## an O vacancy with added 2 F near the interface of amorphous SiO2 on amorphous InGaZnO4 (model 2), 3.2 Å into the amorphous InGaZnO4 from interface 1
HSE06 hybrid DFT results
remark: one site in one model
net spin polarization N↑ − N↓ in charge state 0: 0.00 Bohr magnetons

## amorphous In-Ga-Zn oxide (In:Ga:Zn = 2:2:1), In atom (bonded to 6 O at 2.06 to 2.64 Å), defect-free, quenched sample 6
LAK on r2SCAN geometries results
remark: such values missed their lab check, which had only other elements; a learned potential made the glass
¹¹⁵In C_Q: -151 MHz

## bare Ag(111), ordered monolayer of the phosphonic acid C10H6F17O3P (R-PO(OH)2 → RPO3H* + ½ H2, R = 1H,1H,2H,2H-perfluorodecyl), 2.78 molecules per nm², 1 per cell
r2SCAN+rVV10 on rev-vdW-DF2 geometries results
remark: not checked against measurements
SAM formation energy per molecule vs the unfunctionalized surface and gas-phase precursor (negative if exothermic): -2.15 eV
work function of the unfunctionalized surface: 4.53 eV

## bare AlN(10-10), surface Al atom (bonded to 3 N, and to Cl of the adsorbate; level with the adsorbate-free surface's top heavy atom) beside reacted MoO2Cl2 (split into ClMoO2 (on Al and N) and Cl (on Al)), coverage 1.08 per nm²
PBEsol ΔSCF on r2SCAN+rVV10 geometries results
remark: its lab check passed, but had no case like this; its calibration, in a metal, may not carry over; other products may be lower
Al 2p3/2 core-electron binding energy (CEBE) from the adsorbate-free substrate's vacuum level on a scale anchored to one measured line: 78.16 eV

## beta-Si3N4 [P63/m, no. 176], boron–vacancy complex (B_Si–V_N), charge -1, spin 1/2, on the N site with 3 Si at a mean 1.73 Å, about Cs symmetry, nucleus: Si with 3 N at 1.81 to 1.83 Å, with the most spin, mean of 2 alike
r2SCAN on HSE06 geometries results
remark: this charge is never the stable one
integrated spin magnetization in the atom's Voronoi volume: 0.303 electrons

## 4H-SiC [P63mc], N on C's site next to a vacancy of Si, 4H polytype, charge -2, spin 1/2, on the hexagonal site of C and the quasi-cubic site of Si, about C1 symmetry, nucleus: Si with 4 C at 1.83 to 1.90 Å, 1.83 Å from the atom with the most spin, the higher in isotropic coupling's size of 2 such
r2SCAN on HSE06 geometries results
integrated spin magnetization in the atom's Voronoi volume: 0.001 electrons

## Sn on Cu's site in amorphous Cu50Ta50, mean over sites
RPBE on r2SCAN geometries results
remark: the same calculation in r2SCAN missed its lab check; a learned potential made the glass; only 1 site gave a value; sites were chosen for an easy hop of the host's atom
ΔQ relative to Cu self-diffusion (ΔEm − Eb, vacancy mechanism, Eb > 0 for attraction): -0.08 eV

## monoclinic ZrO2 [P21/c], Li on Zr's site, net spin 1 μB at charge 0 and 0 μB at charge -1
r2SCAN + one-dimensional multiphonon theory with HSE06 coupling results
remark: such values missed their lab check badly, and real capture can be far faster
electron-capture cross section of the 0 charge state at 300 K, direct multiphonon process: 1.1e-22 cm²